First-principles data

At the MACE-MPA-0 (machine-learned potential) level, Sr3Sc2O7 (#139) (ε_biax = -0.75% in the (001) plane) shows a volume of 14.7 Å³ per atom.
According to PBEsol+SOC, MoPt3 (#221) (ε_biax = -0.75% in the (001) plane) has a density of states within about 0.2 eV of the Fermi level of 1.215 states/eV per atom, a largest spin moment on one atom of 1.045 μB and a largest orbital moment on one atom, in size of 0.031 μB.
At the HSE06 level, Zn7S5SeTe (#160) (+1.5% axial strain in the [0001] direction) shows a mean transverse strain of -0.349 %.
According to rVV10, PtHg4Cu3 (#47) (remark: doubtful: it includes the strain energy of another functional's geometry) has a formation energy of 0.23 eV per atom.